Simulation summary

formula & symmetry & method & density of states within about 0.4 eV of the Fermi level [states/eV per atom] \\
\hline
Al1 In2 Sb3 & P1 & MVS & 0.344 \\